| compound | space group | system | method | remark | result |
|---|---|---|---|---|---|
| VCr2AlB4 | Pmmm | neutral N interstitial, 32-atom cell | BLYP | - | density of states within about 0.4 eV of the Fermi level 0.371 states/eV per atom |
| CoAg | P3m1, trigonal | copper on the silver site (CuAg) (site 1 of 2), 1 in 18 | r2SCAN | - | density of states within about 0.4 eV of the Fermi level 0.617 states/eV per atom; spin polarisation near the Fermi level -59.32 %; net spin moment of the cell 33.48 μB; largest spin moment on one atom 2.054 μB |
| Ir$_2$Ni$_4$In$_2$C | P4/mmm, tetragonal | neutral indium antisite on the iridium site (InIr), 36-atom cell | MS-PBEl | doubtful: the average over energy may be far from the value at the Fermi level itself, and can even change the other way | density of states within about 0.4 eV of the Fermi level 0.468 states/eV per atom |
| Mg$_2$PdH$_4$ | I4/mmm, tetragonal | - | LDA | - | density of states within about 0.4 eV of the Fermi level 0.103 states/eV per atom |
| Hf2WTiO8 | Pm | N substituting for O (site 6 of 8), 1 in 16 | HSE06 | - | density of states within about 0.4 eV of the Fermi level 0.046 states/eV per atom; spin polarisation near the Fermi level 99.48 %; net spin moment of the cell 1 μB; largest spin moment on one atom 0.588 μB |
| Ba$_2$CuSn$_3$ | Fmmm, orthorhombic | neutral barium vacancy defect (VBa) (next to 4 Cu and 8 Sn), 24-atom cell | LDA | - | density of states within about 0.4 eV of the Fermi level 0.487 states/eV per atom |
| MgLa$_2$Y | C2/m, monoclinic | tin on the magnesium site (SnMg), 1 in 8 | PBEsol | - | density of states within about 0.4 eV of the Fermi level 1.171 states/eV per atom |
| Fe$_4$PdNi$_7$ | P$\bar{1}$, triclinic | - | HSE06 | - | density of states within about 0.4 eV of the Fermi level 0.317 states/eV per atom; spin polarisation near the Fermi level -37.14 %; largest spin moment on one atom 3.376 μB |
| ordered Mg$_3$In$_{0.5}$Al$_{0.5}$ | P4/mmm, tetragonal | silver on the magnesium site (AgMg) (next to 2 Al, 2 In and 8 Mg), 8.33% Ag | rMS-RPBEl | - | density of states within about 0.4 eV of the Fermi level 0.420 states/eV per atom |
| MgZnAl | P31m, trigonal | - | MN15-L | - | density of states within about 0.4 eV of the Fermi level 0.331 states/eV per atom |
| TiMoCu | P4/nmm, tetragonal | - | PBEsol | - | density of states within about 0.4 eV of the Fermi level 0.574 states/eV per atom |
| Pt3Cu2 | P4/m | - | HSE06 | - | density of states within about 0.4 eV of the Fermi level 0.573 states/eV per atom |
| TiNbCo5Al | Pmm2 | neutral Al-on-Nb antisite, 32-atom cell | PBEsol | - | density of states within about 0.4 eV of the Fermi level 0.948 states/eV per atom; spin polarisation near the Fermi level -15.37 %; net spin moment of the cell 2.856 μB; largest spin moment on one atom 0.488 μB |
| TiZnGa | P$\bar{6}$m2, hexagonal | - | r2SCAN+SOC | - | density of states within about 0.4 eV of the Fermi level 0.426 states/eV per atom |
| SrAu$_8$Ag$_3$ | Cm, monoclinic | - | HSE06 | - | density of states within about 0.4 eV of the Fermi level 0.205 states/eV per atom |
| Ba$_3$YHf$_2$O$_9$ | P$\bar{3}$m1, trigonal | neutral barium vacancy defect (VBa) (site 1 of 2), 30-atom cell | PBEsol | - | density of states within about 0.4 eV of the Fermi level 0.873 states/eV per atom |
| niobium disulfide (NbS$_2$) | - | phosphorus on the sulfur site (PS) in a sheet, 1 in 24 | LDA | - | density of states within about 0.4 eV of the Fermi level 0.402 states/eV per atom |
| Hf$_3$Si$_2$ | P4/mbm, tetragonal | - | HSE06 | - | density of states within about 0.4 eV of the Fermi level 0.510 states/eV per atom |
| HfPd$_5$Al | P4/mmm, tetragonal | - | MS-PBEl | - | density of states within about 0.4 eV of the Fermi level 0.239 states/eV per atom |
| Bi2Te3-type indium(III) telluride | R$\bar{3}$m, rhombohedral | antimony on the indium site (SbIn), 1 in 14 | MS-B86bl | doubtful: the cells may differ in a second way, such as a distortion that only some of them made, so their differences needn't come from the stated change | density of states within about 0.4 eV of the Fermi level 0.173 states/eV per atom |
| delta′-Ti2N | I41/amd | In substituting for Ti, 1 in 20 | r2SCAN+SOC | - | density of states within about 0.4 eV of the Fermi level 0.508 states/eV per atom |
| Hf$_3$Ta$_3$Ir$_{10}$ | P2/m, monoclinic | - | HSE06 | - | density of states within about 0.4 eV of the Fermi level 0.340 states/eV per atom |
| WTiMo2S8 | Pmm2 | Sb substituting for Mo (site 2 of 2), 1 in 4 | MS0 | - | density of states within about 0.4 eV of the Fermi level 0.242 states/eV per atom |
| IrO2 | Pa-3 | Cd substituting for Ir, 12.5% Cd | HSE06 | - | density of states within about 0.4 eV of the Fermi level 0.422 states/eV per atom |